Compound, Symmetry, Functional, AFQMC correction to the cohesive energy [eV atom⁻¹]
Mg2ZnO3, Immm, AFQMC on cohesion (against r²SCAN), -0.04
ordered Sr0.2Ca0.8O, C2/m, AFQMC on cohesion (against r²SCAN), -0.16
K2MgGeSe4, I-42m, AFQMC on cohesion (against r²SCAN+rVV10), -0.09
RbLiCdO2, C2/m, AFQMC on cohesion (against r²SCAN), 0.01
AlSiS, Cmcm, AFQMC on cohesion (against r²SCAN), 0.07
LiBeAs, P4/nmm, AFQMC on cohesion (against r²SCAN), -0.04
zinc-blende AlP, -, AFQMC on cohesion (against r²SCAN), 0.09
BeMoO4, I-4, AFQMC on cohesion (against r²SCAN), -0.09
CaBe2N2, I4/mcm, AFQMC on cohesion (against r²SCAN), -0.16
CuGeON, Pmc21, AFQMC on cohesion (against r²SCAN), -0.02
ZrSi2O6, C2/c, AFQMC on cohesion (against r²SCAN), 0.03
Li2CaGeO4, I-42m, AFQMC on cohesion (against r²SCAN), 0.00
K4OBr2, I4/mmm, AFQMC on cohesion (against r²SCAN+rVV10), -0.07
CsNaZn3O4, Cm, AFQMC on cohesion (against r²SCAN), 0.00
KYO2, R-3m, AFQMC on cohesion (against r²SCAN), 0.05
SiAsSe, C2/m, AFQMC on cohesion (against r²SCAN+rVV10), -0.06
RbNaCdO2, C2/m, AFQMC on cohesion (against r²SCAN), -0.01
LiNbO2, P63/mmc, AFQMC on cohesion (against r²SCAN), 0.17
LiCaN, Pnma, AFQMC on cohesion (against r²SCAN), -0.09
CsCu2P, I41/amd, AFQMC on cohesion (against r²SCAN+rVV10), -0.27
AlGeO3, P-31m, AFQMC on cohesion (against r²SCAN), 0.03
Sr2PtO3, Immm, AFQMC on cohesion (against r²SCAN), -0.06
Ruddlesden–Popper Sr3Ti2O7, I4/mmm, AFQMC on cohesion (against r²SCAN+rVV10), -0.34
CdI2-type MgI2, P-3m1, AFQMC on cohesion (against r²SCAN+rVV10), -0.06